According to OFR2, ScIrSi3 (I4mm) has a density of states within about 0.2 eV of the Fermi energy of 0.294 states/eV per atom.

According to rMS-RPBEl, antiperovskite Sc3InN (Pm-3m) has a density of states within about 0.2 eV of the Fermi energy of 0.493 states/eV per atom.

At the r2SCAN+SOC level, tetragonal TiVGe (P4/nmm) (+1.2% shear strain between [001] and [110]) shows a density of states within about 0.2 eV of the Fermi energy of 0.527 states/eV per atom, an E_strain of 0.627 meV per atom and a shear stress σ_s of 1.121 GPa.

At the DFT-PBEsol level, tetragonal ordered Ge₀.₅Si₀.₅MoSb (P4̄m2) shows a density of states within about 0.2 eV of the Fermi energy of 0.764 states/eV per atom, a single-crystal elastic constant C11 of 166.8 GPa, a single-crystal elastic constant C12 of 170.4 GPa, a single-crystal elastic constant C13 of 114.8 GPa, a single-crystal elastic constant C33 of 201.2 GPa and a single-crystal elastic constant C44 of 92.53 GPa.

According to DFT-r2SCAN, tetragonal Ni₂AuGa (P4/mmm) (-2.4% biaxial strain in the (001) plane) has a density of states within about 0.2 eV of the Fermi energy of 0.417 states/eV per atom, a mean Fermi velocity ⟨v_F⟩ of 2.084 10⁵ m/s, an E_strain of 9.537 meV per atom and an average in-plane normal stress (+ tensile, − compressive) of -5.290 GPa.

At the TM level, trigonal SrMgAu₂Si₂ (P3̄m1) shows a density of states within about 0.2 eV of the Fermi energy of 0.346 states/eV per atom.

According to DFT-r2SCAN, Ba2N2Br (C2/c) (-2.4% uniaxial strain along [100], other dimensions held) has a density of states within about 0.2 eV of the Fermi energy of 0.442 states/eV per atom, an E_strain of 3.090 meV per atom and a uniaxial stress σ (positive in tension) of -1.694 GPa.

At the DFT-HSE06 level, Ru2C (Pnnm) (on the lattice of Co2C) shows a density of states within about 0.2 eV of the Fermi energy of 0.586 states/eV per atom.